DFT results

| crystal | symmetry | theory | net magnetic moment μ [Bohr magnetons per atom] |
|---|---|---|---|
| ordered Cs0.5Na0.5P | P212121 | r²SCAN+rVV10 | 0.00 |
| RbIrSeS | P3m1 | r²SCAN | 0.00 |
| LiMnSb | P63mc | r²SCAN+rVV10 | 0.00 |
| ZrVGe | P4/nmm | r²SCAN | 0.00 |
| Na2Sn2S3 | C2/m | HSE06+D3 | 0.00 |
| TlPb2Nb3O10 | C2/m | r²SCAN | 0.00 |
| ThMo2SiC | Cmcm | r²SCAN | 0.00 |
| NaLi4ReO6 | C2 | r²SCAN | 0.00 |
| NaNbBr2Cl6 | P-1 | optB86b-vdW | 0.00 |
| Ti3Ga4 | P4/mbm | r²SCAN | 0.00 |
| TiPt5Si | P4/mmm | PBEsol | 0.00 |
| rubidium pentafluoroantimonate | Cmcm | r²SCAN | 0.00 |
| KLaMo2O6 | Fm-3m | r²SCAN | 0.00 |
| Ca2Tl5Bi | I4/mmm | r²SCAN | 0.00 |
| Na2TlBi | Pmmn | r²SCAN | 0.00 |
| Y2SbO2 | I4/mmm | r²SCAN | 0.00 |
| LuMg4O4N | I4/mmm | HSE06 | 0.00 |
| TeSe | P2 | optB86b-vdW | 0.00 |
| scandium monoboride | R-3m | LDA | 0.00 |
| Ta3C2 | R-3m | r²SCAN | 0.00 |
| Ba4GeTe2 | Cc | r²SCAN | 0.00 |
| HgAs2O6 | P63/mcm | r²SCAN | 0.00 |
| LaIrC | P42/mmc | r²SCAN | 0.00 |
| Hf3Ti2Ga3H | P63/mcm | r²SCAN | 0.00 |